Calculated properties

Ba2AgAs (space group R-3m) / PET-OMAD-S (machine-learned potential) / B$_{0}$: 23 GPa
ZnHg3Te4 (space group R3m), on the lattice of ZnCd3Te4 / PBEsol / lowest zone-center optical phonon frequency (negative if imaginary): 18.60 cm^-1